DD-r²SCAN gives Si on the Al site neighboring a missing O atom (SiAl–VO) in rhombohedral AlLaO3 (R-3c) (lowest formation energy configuration for each q) (remark: rough, as the host's stress is far from linear; the pair may not be bound; not checked against measurements) a pressure dependence of the (+3/+2) level above E_V, d(E_T − E_V)/dP of -13 meV/GPa and a d(E_C − E_T)/dp, +3/+2 level of 4 meV/GPa.